Simulation summary

When the gas-phase reaction Ru(dmae)3 → Ru(dmae)2 + dmae (dmae: 2-dimethylaminoethoxo) is calculated with a collision-limit estimate on ωB97M(2)//PBE0-D3(BJ) (remark: not checked against measurements; a ground state's spin is unsure), the log10 of an upper bound on the high-pressure rate constant in s⁻¹ (200 °C) is -10.0, the log10 of an upper bound on the high-pressure rate constant in s⁻¹ (300 °C) is -4.4 and the log10 of an upper bound on the high-pressure rate constant in s⁻¹ (400 °C) is -0.5.
When the gas-phase reaction GaCl2(OSiH3) → GaCl2 + OSiH3 is calculated with a collision-limit estimate on PBE0-D3(BJ) (remark: not checked against measurements), the log10 of an upper bound on the high-pressure rate constant in s⁻¹ (200 °C) is -26.5, the log10 of an upper bound on the high-pressure rate constant in s⁻¹ (300 °C) is -18.6 and the log10 of an upper bound on the high-pressure rate constant in s⁻¹ (400 °C) is -13.0.
We ran a collision-limit estimate on ωB97M-V//PBE0-D3(BJ) on the gas-phase reaction InF(OH)2 → InF(OH) + OH (remark: not checked against measurements) and found that its log10 of an upper bound on the high-pressure rate constant in s⁻¹ (200 °C) is -19.5, its log10 of an upper bound on the high-pressure rate constant in s⁻¹ (300 °C) is -12.9 and its log10 of an upper bound on the high-pressure rate constant in s⁻¹ (400 °C) is -8.4.
When the gas-phase reaction Ru(PF3)3 → Ru(PF3)2 + PF3 is calculated with a collision-limit estimate on ωB97M-V//PBE0-D3(BJ) (remark: not checked against measurements; a ground state's spin is unsure), the log10 of an upper bound on the high-pressure rate constant in s⁻¹ (200 °C) is 1.7, the log10 of an upper bound on the high-pressure rate constant in s⁻¹ (300 °C) is 4.7 and the log10 of an upper bound on the high-pressure rate constant in s⁻¹ (400 °C) is 6.8.
We ran a collision-limit estimate on ωB97M(2)//PBE0-D3(BJ) on the gas-phase reaction SiH2 → SiH + H (remark: not checked against measurements) and found that its log10 of an upper bound on the high-pressure rate constant in s⁻¹ (200 °C) is -19.3, its log10 of an upper bound on the high-pressure rate constant in s⁻¹ (300 °C) is -13.1 and its log10 of an upper bound on the high-pressure rate constant in s⁻¹ (400 °C) is -8.8.
We ran a collision-limit estimate on ωB97M(2)//PBE0-D3(BJ) on the gas-phase reaction Ge(OH)2 → Ge(OH) + OH (remark: not checked against measurements) and found that its log10 of an upper bound on the high-pressure rate constant in s⁻¹ (200 °C) is -31.9, its log10 of an upper bound on the high-pressure rate constant in s⁻¹ (300 °C) is -23.3 and its log10 of an upper bound on the high-pressure rate constant in s⁻¹ (400 °C) is -17.2.
We ran a collision-limit estimate on ωB97M-V//PBE0-D3(BJ) on the gas-phase reaction GaBr3(AsH3) → GaBr3 + AsH3 (remark: not checked against measurements; at the collision or kT/h limit) and found that its log10 of an upper bound on the high-pressure rate constant in s⁻¹ (300 °C) is 13.1 and its log10 of an upper bound on the high-pressure rate constant in s⁻¹ (400 °C) is 13.1.
We ran a collision-limit estimate on r2SCAN-D4//PBE0-D3(BJ) on the gas-phase reaction HfEt(OMe)3 → HfEt(OMe)2 + OMe (remark: not checked against measurements) and found that its log10 of an upper bound on the high-pressure rate constant in s⁻¹ (200 °C) is -34.4, its log10 of an upper bound on the high-pressure rate constant in s⁻¹ (300 °C) is -24.9 and its log10 of an upper bound on the high-pressure rate constant in s⁻¹ (400 °C) is -18.2.
When the gas-phase reaction GaH3(NH3) → GaH3 + NH3 is calculated with a collision-limit estimate on ωB97M-V//PBE0-D3(BJ) (remark: not checked against measurements), the log10 of an upper bound on the high-pressure rate constant in s⁻¹ (200 °C) is 7.7, the log10 of an upper bound on the high-pressure rate constant in s⁻¹ (300 °C) is 9.2 and the log10 of an upper bound on the high-pressure rate constant in s⁻¹ (400 °C) is 10.3.
When the gas-phase reaction PCl2(OSiMe3) → PCl2 + OSiMe3 is calculated with a collision-limit estimate on ωB97M-V//PBE0-D3(BJ) (remark: not checked against measurements), the log10 of an upper bound on the high-pressure rate constant in s⁻¹ (200 °C) is -28.1, the log10 of an upper bound on the high-pressure rate constant in s⁻¹ (300 °C) is -19.7 and the log10 of an upper bound on the high-pressure rate constant in s⁻¹ (400 °C) is -13.9.
When the gas-phase reaction SnF2Cl2 → SnF2Cl + Cl is calculated with a collision-limit estimate on r2SCAN-D4//PBE0-D3(BJ) (remark: not checked against measurements), the log10 of an upper bound on the high-pressure rate constant in s⁻¹ (200 °C) is -20.5, the log10 of an upper bound on the high-pressure rate constant in s⁻¹ (300 °C) is -14.0 and the log10 of an upper bound on the high-pressure rate constant in s⁻¹ (400 °C) is -9.3.
We ran a collision-limit estimate on CCSD(T)//PBE0-D3(BJ) on the gas-phase reaction SnMeCl3 → SnMeCl2 + Cl (remark: not checked against measurements) and found that its log10 of an upper bound on the high-pressure rate constant in s⁻¹ (200 °C) is -23.0, its log10 of an upper bound on the high-pressure rate constant in s⁻¹ (300 °C) is -15.9 and its log10 of an upper bound on the high-pressure rate constant in s⁻¹ (400 °C) is -11.0.
We ran a collision-limit estimate on CCSD(T)//PBE0-D3(BJ) on the gas-phase reaction RuCpEt(CO)2 → RuCp(CO)2 + Et (remark: not checked against measurements) and found that its log10 of an upper bound on the high-pressure rate constant in s⁻¹ (200 °C) is -5.5, its log10 of an upper bound on the high-pressure rate constant in s⁻¹ (300 °C) is -1.0 and its log10 of an upper bound on the high-pressure rate constant in s⁻¹ (400 °C) is 2.1.
We ran a collision-limit estimate on ωB97M(2)//PBE0-D3(BJ) on the gas-phase reaction CrO2Br2 → CrO2Br + Br (remark: not checked against measurements) and found that its log10 of an upper bound on the high-pressure rate constant in s⁻¹ (200 °C) is -15.7, its log10 of an upper bound on the high-pressure rate constant in s⁻¹ (300 °C) is -10.0 and its log10 of an upper bound on the high-pressure rate constant in s⁻¹ (400 °C) is -6.0.
When the gas-phase reaction WO2(NH2)2 → WO2(NH2) + NH2 is calculated with a collision-limit estimate on ωB97M-V//PBE0-D3(BJ) (remark: not checked against measurements), the log10 of an upper bound on the high-pressure rate constant in s⁻¹ (200 °C) is -26.7, the log10 of an upper bound on the high-pressure rate constant in s⁻¹ (300 °C) is -18.8 and the log10 of an upper bound on the high-pressure rate constant in s⁻¹ (400 °C) is -13.3.
We ran a collision-limit estimate on PBE0-D3(BJ) on the gas-phase reaction SeH(OH) → SeH + OH (remark: not checked against measurements) and found that its log10 of an upper bound on the high-pressure rate constant in s⁻¹ (200 °C) is -11.2, its log10 of an upper bound on the high-pressure rate constant in s⁻¹ (300 °C) is -6.4 and its log10 of an upper bound on the high-pressure rate constant in s⁻¹ (400 °C) is -3.0.
When the gas-phase reaction BH3(py) → BH3 + pyridine (py: pyridine) is calculated with a collision-limit estimate on CCSD(T)//PBE0-D3(BJ) (remark: not checked against measurements), the log10 of an upper bound on the high-pressure rate constant in s⁻¹ (200 °C) is 2.6, the log10 of an upper bound on the high-pressure rate constant in s⁻¹ (300 °C) is 5.2 and the log10 of an upper bound on the high-pressure rate constant in s⁻¹ (400 °C) is 7.0.
We ran a collision-limit estimate on ωB97M-V//PBE0-D3(BJ) on the gas-phase reaction Si(NMe2)(OMe)3 → Si(NMe2)(OMe)2 + OMe (remark: not checked against measurements) and found that its log10 of an upper bound on the high-pressure rate constant in s⁻¹ (200 °C) is -37.2, its log10 of an upper bound on the high-pressure rate constant in s⁻¹ (300 °C) is -27.3 and its log10 of an upper bound on the high-pressure rate constant in s⁻¹ (400 °C) is -20.4.
We ran a collision-limit estimate on PBE0-D3(BJ) on the gas-phase reaction Sn(tBu)(NMe2)3 → Sn(tBu)(NMe2)2 + NMe2 (remark: not checked against measurements) and found that its log10 of an upper bound on the high-pressure rate constant in s⁻¹ (200 °C) is -4.2, its log10 of an upper bound on the high-pressure rate constant in s⁻¹ (300 °C) is 0.1 and its log10 of an upper bound on the high-pressure rate constant in s⁻¹ (400 °C) is 3.1.
When the gas-phase reaction Si(OMe)3(iPr-amd) → Si(OMe)3 + iPr-amd (iPr-amd: N,N'-diisopropylacetamidinato) is calculated with a collision-limit estimate on ωB97M(2)//PBE0-D3(BJ) (remark: not checked against measurements), the log10 of an upper bound on the high-pressure rate constant in s⁻¹ (200 °C) is -25.7, the log10 of an upper bound on the high-pressure rate constant in s⁻¹ (300 °C) is -17.4 and the log10 of an upper bound on the high-pressure rate constant in s⁻¹ (400 °C) is -11.6.
When the gas-phase reaction SiF(OH)3 → SiF(OH)2 + OH is calculated with a collision-limit estimate on ωB97M-V//PBE0-D3(BJ) (remark: not checked against measurements), the log10 of an upper bound on the high-pressure rate constant in s⁻¹ (200 °C) is -45.2, the log10 of an upper bound on the high-pressure rate constant in s⁻¹ (300 °C) is -34.1 and the log10 of an upper bound on the high-pressure rate constant in s⁻¹ (400 °C) is -26.3.
We ran a collision-limit estimate on r2SCAN-D4//PBE0-D3(BJ) on the gas-phase reaction BMe2F → BMe2 + F (remark: not checked against measurements) and found that its log10 of an upper bound on the high-pressure rate constant in s⁻¹ (200 °C) is -58.5, its log10 of an upper bound on the high-pressure rate constant in s⁻¹ (300 °C) is -45.2 and its log10 of an upper bound on the high-pressure rate constant in s⁻¹ (400 °C) is -35.8.
When the gas-phase reaction GaCl2(OH) → GaCl2 + OH is calculated with a collision-limit estimate on ωB97M-V//PBE0-D3(BJ) (remark: not checked against measurements), the log10 of an upper bound on the high-pressure rate constant in s⁻¹ (200 °C) is -27.4, the log10 of an upper bound on the high-pressure rate constant in s⁻¹ (300 °C) is -19.5 and the log10 of an upper bound on the high-pressure rate constant in s⁻¹ (400 °C) is -14.0.
We ran a collision-limit estimate on PBE0-D3(BJ) on the gas-phase reaction ZnHEt → ZnEt + H (remark: not checked against measurements) and found that its log10 of an upper bound on the high-pressure rate constant in s⁻¹ (200 °C) is -17.5, its log10 of an upper bound on the high-pressure rate constant in s⁻¹ (300 °C) is -11.5 and its log10 of an upper bound on the high-pressure rate constant in s⁻¹ (400 °C) is -7.3.